First-principles data

optB88-vdW gives the (110) surface of FeIr2Rh [Pmm2] (6.5 Å film) (remark: not the ground state) a magnetization M of 0.66 μB/atom.